Simulation summary

According to GGA-PBE, HfWO$_{5}$ in Pmn2$_{1}$, No. 31 (remark: doubtful) has a hole eff. mass (directional harmonic avg.) of 4.082 m0.
At the r2SCAN meta-GGA level, Au$_{2}$BiInO$_{4}$ in P$\bar{3}$m1, No. 164 shows a hole eff. mass (directional harmonic avg.) of 1.590 m0.
At the r2SCAN meta-GGA level, Hf$_{2}$TiVO$_{8}$ in Cm, No. 8 (-2.25% strain applied along the [001] axis) (remark: doubtful) shows a hole eff. mass (directional harmonic avg.) of 6.491 m0.
At the GGA-PBEsol level, NaAgB$_{2}$S$_{4}$ in I422, No. 97 (remark: doubtful) shows a hole eff. mass (directional harmonic avg.) of 0.725 m0.